Calculated properties

Calculations on the reaction GeH3SiH3(g) + H* → GeH3* + SiH4(g) (exchange with a surface group; the molecule's Ge atom gives one of its own H atoms to the leaving group, and takes the surface's) at a surface Si atom on H/Si(001)-(2×1) surface (2.36 nm² supercell) with HSE06-D3(BJ)//r2SCAN+rVV10 with a ωB97M-V cluster correction (remark: not checked against measurements) yield a reactant adsorption energy (negative if bound) of -0.50 eV, an energy of the separated products relative to the separated reactants of -0.37 eV, an energy of reaction with all products still adsorbed, relative to the isolated reactants of -0.59 eV and a ΔE for desorption of the volatile product of 0.21 eV.